Fe2As (001) surface (No. 129), 11.6 Å thick film
functional: PET-OMat-S (machine-learned potential)
surface energy: 0.74 J/m2

CuAuSn (001) surface (No. 139), 13.0 Å thick film
functional: LDA
remark: doubtful: it includes the strain energy of another functional's geometry
surface energy: 0.93 J/m2

V2CN (110) surface (No. 123), 8.3 Å thick film
functional: PBE
surface energy: 1.08 J/m2

FeSbAs (100) surface (No. 31), 7.5 Å thick film
functional: PBEsol
remark: doubtful
surface energy: 1.38 J/m2

Cu (111) surface (No. 225), 8.4 Å thick film
functional: PBE
surface energy: 1.29 J/m2
experiment: Cu (Fm-3m): mean surface energy = 1.65 J/m²

AlN (001) surface (No. 225), 16.2 Å thick film
functional: PBE+D4
remark: doubtful: it includes the strain energy of another functional's geometry
surface energy: 2.00 J/m2

LiNiO2 (I41/amd), (001) surface, 6.2 Å film
functional: PBE
surface energy: 1.17 J/m2

Ga2AlAs3 (11-20) surface (No. 156), 4.1 Å thick film
functional: PET-MAD-S 1.6 (machine-learned potential)
surface energy: 0.60 J/m2

Ba2Ag2PBi (P-6m2), (11-20) surface, 4.7 Å film
functional: PBEsol
surface energy: 0.63 J/m2

Co2Ni3 (Immm), (001) surface, 6.1 Å film
functional: LDA
remark: doubtful: it includes the strain energy of another functional's geometry
surface energy: 3.63 J/m2

ZrPtSi2 (100) surface (No. 31), 4.1 Å thick film
functional: r²SCAN
remark: doubtful: it includes the strain energy of another functional's geometry
surface energy: 1.29 J/m2

Ni2AuAg (010) surface (No. 12), 6.9 Å thick film
functional: PET-OMat-S (machine-learned potential)
surface energy: 1.22 J/m2

ordered Ga0.5Al0.5P (100) surface (No. 115), 17.5 Å thick film
functional: PBE
surface energy: 0.83 J/m2

CuO (101) surface (No. 131), 10.1 Å thick film
functional: rev-vdW-DF2
remark: doubtful: it includes the strain energy of another functional's geometry
surface energy: 0.84 J/m2

HfTaC2 (R-3m), (11-20) surface, 6.4 Å film
functional: r²SCAN
remark: doubtful: it includes the strain energy of another functional's geometry
surface energy: 3.69 J/m2

LaFeSi (P4/nmm), (100) surface, 12.1 Å film
functional: PW91
remark: doubtful: it includes the strain energy of another functional's geometry
surface energy: 1.45 J/m2

ordered Zr0.5Ti0.5N (11-20) surface (No. 187), 7.6 Å thick film
functional: LDA
remark: doubtful: it includes the strain energy of another functional's geometry
surface energy: 2.93 J/m2

GeZrO4 (Cmmm), (100) surface, 9.9 Å film
functional: MACE-MPA-0 (machine-learned potential)
surface energy: 0.77 J/m2

W5Mo (Cmmm), (010) surface, 9.0 Å film
functional: PET-OMAD-S (machine-learned potential)
surface energy: 3.40 J/m2

Ag3Sn (100) surface (No. 59), 4.8 Å thick film
functional: PBE
remark: doubtful: it includes the strain energy of another functional's geometry
surface energy: 0.52 J/m2

ordered InP0.5Sb0.5 (11-20) surface (No. 156), 8.7 Å thick film
functional: PW91
remark: doubtful: it includes the strain energy of another functional's geometry
surface energy: 0.31 J/m2

C16 Zr2Rh (101) surface, 10.5 Å thick film
functional: LDA
remark: doubtful: it includes the strain energy of another functional's geometry
surface energy: 2.03 J/m2

ordered PbS0.5Te0.5 (11-20) surface (No. 166), 8.9 Å thick film
functional: PET-OMat-S (machine-learned potential)
surface energy: 0.20 J/m2

PNbS4 (I-4), (100) surface, 8.4 Å film
functional: revPBE
remark: doubtful: it includes the strain energy of another functional's geometry
surface energy: 0.10 J/m2

NdRh2Si2 (100) surface (No. 139), 6.0 Å thick film
functional: PBEsol
surface energy: 2.04 J/m2

Co2GeSi (C2/m), (100) surface, 5.8 Å film
functional: PBE
surface energy: 1.74 J/m2

α-CuInSe2 (110) surface, 8.2 Å thick film
functional: LDA
remark: doubtful: it includes the strain energy of another functional's geometry
surface energy: 0.52 J/m2

MnP-type NiSi (001) surface (No. 62), 5.6 Å thick film
functional: r²SCAN
remark: doubtful: it includes the strain energy of another functional's geometry
surface energy: 1.92 J/m2

Al3Zn (111) surface (No. 221), 7.0 Å thick film
functional: LDA
remark: doubtful: it includes the strain energy of another functional's geometry
surface energy: 0.90 J/m2

TaNbCN (11-20) surface (No. 156), 7.5 Å thick film
functional: PET-OMAD-S (machine-learned potential)
surface energy: 3.20 J/m2

AlSb (F-43m), (110) surface, 10.9 Å film
functional: PBE
remark: doubtful: it includes the strain energy of another functional's geometry
surface energy: 0.55 J/m2

CuInTe2 (I-42d), (110) surface, 6.5 Å film
functional: LDA
surface energy: 0.48 J/m2